First-principles data

With r2SCAN+rVV10//rev-vdW-DF2, we obtain for the reaction Ir(EtCp)(CO)2* → Ir(CO)2* + (EtCp)* on Ir(111) precovered with 5.6 CO per nm² (lateral cell area: 1.61 nm²) (remark: the same calculation in rev-vdW-DF2 missed its lab check on clean surfaces' barriers; it binds differently on the clean surface) a transition-state destabilisation relative to the clean surface, both energies referenced to the gas (positive = less stable) of 0.80 eV.
Calculations on the reaction Rh(CH2CHCHCH2)(Cp)* → Rh(Cp)* + CH2CHCHCH2* on Rh(211) precovered with 7.9 NH per nm² (lateral cell area: 1.78 nm²) with RPBE//rev-vdW-DF2 (remark: it binds differently on the clean surface) yield a transition-state destabilisation relative to the clean surface, both energies referenced to the gas (positive = less stable) of 3.56 eV.
With r2SCAN+rVV10//rev-vdW-DF2, we obtain for the reaction Mo(CH2CHCH2)Cp(CO)2* → MoCp(CO)2* + CH2CHCH2* on Mo(321) precovered with 1.8 (Cp) per nm² (lateral cell area: 1.67 nm²) (remark: the same calculation in rev-vdW-DF2 missed its lab check on clean surfaces' barriers; the barrier may be far too high, as the path may not begin at the reactant's lowest pose; the clean surface was searched harder than the layer; DFT didn't follow the whole path; the clean surface's value is doubtful) a transition-state destabilisation relative to the clean surface, both energies referenced to the gas (positive = less stable) of 0.75 eV.